First-principles data

compound & symmetry & system & functional & result \\
\hline
Sr2FeH6 & Fm-3m & - & DFT-r2SCAN & one-dimensional r.m.s. amplitude of vibration of strontium atoms at 0 K 0.041 Å; one-dimensional r.m.s. amplitude of vibration of iron atoms at 0 K 0.041 Å; one-dimensional r.m.s. amplitude of vibration of hydrogen atoms at 0 K 0.135 Å \\
CuIO$_4$H & #62 & - & r²SCAN+rVV10 and HSE06 & static dielectric constant ε$_0$ 8.7 \\
InCuTeS & #160 & electrons as charge carriers & HSE06+SOC & thermoelectric power (TEP) at 300 K with doping of 1e+18 per cubic centimetre -23 μV K⁻¹; thermoelectric power (TEP) at 300 K with doping of 1e+19 per cubic centimetre -23 μV K⁻¹; thermoelectric power (TEP) at 300 K with doping of 1e+20 per cubic centimetre -21 μV K⁻¹; thermoelectric power (TEP) at 300 K with doping of 1e+21 per cubic centimetre -18 μV K⁻¹ \\
hexagonal GaTe & P63/mmc & Te 3d core level, reference: NiTe2, in space group 164 & DFT-r2SCAN & core-level binding energy referenced to the VBM 573.10 eV; core-level shift 0.48 eV; initial-state term of the binding energy shift ΔE$_B$ -0.43 eV; screening contribution to ΔE$_B$ 0.90 eV \\